First-principles data

HSE06 + SOC predicts that n-type carriers in Ag3SbSe2S2 (space group C2) has a Seebeck coefficient at room temperature and a carrier concentration of 1e+18 cm⁻³ of -293 μV K⁻¹, a Seebeck coefficient at room temperature and a carrier concentration of 1e+19 cm⁻³ of -121 μV K⁻¹ and a Seebeck coefficient at room temperature and a carrier concentration of 1e+20 cm⁻³ of -33 μV K⁻¹.

r²SCAN gives Sr2NbN3 (space group Cmc21) an ε∞ of 5.15, an ionic dielectric constant ε_ion of 6.28, a refr. index of 2.27, an optical anisotropy Δn of 0.036, a below-gap reflectance of 0.151 and an electronic polarizability volume of 15.6 Å³ per formula unit.

r2SCAN and r2SCAN+rVV10 gives SrZnSnSe4 (space group Ama2) (remark: signs depend on the cell's orientation) an electronic part of the linear electro-optic coefficient r51 of -2.80 pm/V, an electronic part of the linear electro-optic coefficient r42 of 2.80 pm/V, an electronic part of the linear electro-optic coefficient r23 of 3.30 pm/V, an electronic part of the linear electro-optic coefficient r13 of -3.62 pm/V and an electronic part of the linear electro-optic coefficient r33 of 0.33 pm/V.

r2SCAN+rVV10 predicts that hexagonal antiperovskite Ba3BiN has an axial strain εa (%) at a volume strain of 1% of 0.36 and a percentage change in lattice constant c for a volume change of 1% of 0.28.